Calculated properties

Compound & Symmetry & Case & measured & Theory & Remark & Result \\
\hline
TiVNb2O8 & C222 & - & - & PBEsol & - & ΔEf -2.74 eV/atom \\
AlCuTa2 & Pmmm & - & - & PBE & - & compression modulus 169 GPa \\
Ge2Si2TaW & Amm2 & - & - & r2SCAN & doubtful: it includes the strain energy of another functional's geometry & ΔEf -0.15 eV/atom \\
CdMg2Te4Zn & Cm & neutral vacancy on the Te sublattice (next to 1 Cd, 2 Mg and 1 Zn), 32-atom host supercell, chemical potentials taken from the elemental phases & - & WC & - & E_f 3.05 eV \\
CdHg2I8Zn & I-42m & - & - & PET-OMAD-S+D3(BJ) (machine-learned potential) & - & compression modulus 20 GPa \\
Al2TeS & - & sheet & - & r2SCAN & doubtful & CBM depth below vacuum 3.71 eV \\
MoN4TaW2 & P3m1 & - & - & PBE & - & compression modulus 354 GPa \\
rock-salt potassium chloride & Fm-3m & Se on the Cl site, sublattice concentration 1/16 & undoped KCl (rock salt, Fm-3m): band gap = 8.7 eV (mostly low-temperature values) & r2SCAN & - & computed largest energy gap near the Fermi level 4.241 eV; computed highest occupied to lowest unoccupied eigenvalue gap 0.000 eV \\
Ag3Cd2Mg & P-3m1 & - & - & PET-MAD-S 1.6 (machine-learned potential) & - & compression modulus 71 GPa \\
S4Se2Sn2Zr & P3m1 & - & - & PBE+D3(BJ) & - & lattice parameter a 3.699 Å; unit-cell edge length c 17.52 Å \\
AgIn2Sn & P4/mmm & (110) face, 9.4 Å thick film & - & PBEsol & - & computed Eg 0.00 eV \\
m-zirconia & - & (010) face, 7.9 Å thick film & ZrO2 (monoclinic, P21/c): mean surface energy = 2.9 J/m² (surface enthalpy, hydrated surface, averaged over facets, calorimetry on nanoparticles) & PBE & - & surface energy σ 2.19 J/m^2 \\
Al2F9Fe & P-3m1 & - & - & rev-vdW-DF2+U & - & computed highest occupied to lowest unoccupied eigenvalue gap 3.293 eV \\
copper & - & (001) film, roughly 7 Å in thickness, outermost Cu sites occupied by Sb & - & PBE & - & work function Φ 3.50 eV \\
Pb4Se3S & Pm-3m & - & - & PBE & - & compression modulus 48 GPa \\
thallium iodide & - & (110) film, thickness t ≈ 15 Å & - & HSE06@PBE & - & computed smallest valence-to-conduction band gap at the same k-point 2.230 eV \\
HfTiO4 & I-4m2 & F substituting for O (next to 2 Hf and 1 Ti), 1 in 20 & - & PBE & - & ΔE_sub 0.18 eV \\
Al2NP & R3m & (11-20) surface, 3.4 Å film & - & PBE & - & E_vac − E_VBM 5.89 eV \\
polar orthorhombic hafnium oxide & Pca21 & (100) face, 7.9 Å thick film & - & PET-MAD-S 1.6 (machine-learned potential) & - & surface energy σ 1.49 J/m^2 \\
anti-rutile dititanium nitride & - & (001) face, 7.5 Å thick film & - & PBE & - & surface energy σ 2.70 J/m^2 \\
BeBrI & Ima2 & - & - & PBE+D3(BJ) & - & relative permittivity εr (electronic contribution, averaged over directions) 3.474; directionally averaged long-wavelength refractive index 1.864 \\
Al2Ga4InSb7 & P1 & neutral vacancy on the Sb sublattice (site 2 of 7), 28-atom host supercell, chemical potentials taken from the elemental phases & - & MACE-MPA-0 (machine-learned potential) & - & E_f 1.80 eV \\
rhombohedral perovskite potassium niobate & - & Cl on the O site, doped with 8.33% chlorine & - & r2SCAN & - & computed largest energy gap near the Fermi level 2.033 eV; computed highest occupied to lowest unoccupied eigenvalue gap 0.000 eV \\
AgLi2Pb & F-43m & (110) face, 7.0 Å thick film & - & LDA & doubtful: it includes the strain energy of another functional's geometry & surface energy σ 0.81 J/m^2 \\